compound & symmetry & system & method & remark & principal ¹H hyperfine value (smallest in size) [MHz] & principal ¹H hyperfine value (middle in size) [MHz] & principal ¹H hyperfine value (largest in size) [MHz] \\
\hline
cubic Y2O3 & Ia-3 & interstitial H next to interstitial H, charge +1, spin 1/2, about C1 symmetry, nucleus: H with 1 O at 0.99 Å and 3 Y at 2.33 to 2.68 Å, part of the defect, 4.67 Å from the atom with the most spin & HSE06 hybrid DFT & this charge is never the stable one & -0.63 & -0.93 & 1.36 \\